First-principles data

## Rb2LiAlF6 (Fm-3m)
DFT (r2SCAN) results
density: 4.02 g/cm³
energy above competing phases: 20 meV/atom
cohesive energy: 4.64 eV/atom

## cubic Cs2NaFeF6 (Fm-3m)
DFT (PBE) results
density: 4.34 g/cm³
energy above competing phases: -17 meV/atom
cohesive energy: 4.05 eV/atom

## MoRbTeF5 (P-1)
r2SCAN+U results
density: 4.35 g/cm³
energy above competing phases: 140 meV/atom

## lithium beryllium carbide (Li2BeC) (P63/mmc)
DFT (r2SCAN) results
density: 1.74 g/cm³
cohesive energy: 3.67 eV/atom
states at Fermi level: 0.06 per eV per atom

## calcium ruthenium boride (Ca2Ru3B5) (C2)
DFT (PBE) results
density: 5.21 g/cm³
energy above competing phases: -99 meV/atom
cohesive energy: 5.93 eV/atom
states at Fermi level: 0.26 per eV per atom

## barium uranium titanium oxide (BaUTiO6) (P21/c)
r2SCAN+U results
density: 6.18 g/cm³
energy above competing phases: -2 meV/atom

## Cr3O6H2 (Cm)
DFT (r2SCAN) results
density: 4.47 g/cm³
energy above competing phases: 25 meV/atom
cohesive energy: 4.90 eV/atom
states at Fermi level: 0.12 per eV per atom

## tantalum manganese cobalt germanide (TaMn4Co10Ge5) (I4/m)
DFT (r2SCAN) results
density: 9.41 g/cm³
energy above competing phases: 54 meV/atom
cohesive energy: 4.61 eV/atom
states at Fermi level: 0.20 per eV per atom